one oxygen atom introduced into the amorphous TiB$_{2}$ structure (one amorphous cell, bottleneck saddle of the minimum-barrier percolation path, B 1.36 Å, Ti 1.90 Å, Ti 2.04 Å, Ti 2.40 Å nearby, zero-point energy excluded) was studied in r2SCAN (remark: not checked against measurements; for H in metallic glasses such barriers are mostly above the measured ones; a learned potential made the glass), where its activation energy of permeability (per atom, from triplet-state O$_{2}$ gas) equals -0.65 eV and its diffusion activation energy equals 2.97 eV.
one chlorine atom introduced into the amorphous TaC structure (in one cell, at the highest saddle of the easiest endless path, with nearby atoms Ta 2.36, Ta 2.39, Ta 2.44, C 2.50, C 2.50, Ta 2.86, Ta 2.97 Å away, without zero-point energy) was studied in r2SCAN (remark: not checked against measurements; an unconverged hop may be higher; for H in metallic glasses such barriers are mostly above the measured ones; a learned potential made the glass), where its activation energy for permeation per atom relative to Cl$_{2}$ gas equals 4.21 eV.